First-principles data

| Compound | Space group | Functional | Remark | Mixing enthalpy with respect to R-3m Bi2P2Te3 and R-3m Bi2P2S3 [meV atom⁻¹] |
|---|---|---|---|---|
| Bi4P4Te3S3 | No. 10 | PBE | doubtful: it includes the strain energy of another functional's geometry | -9.377 |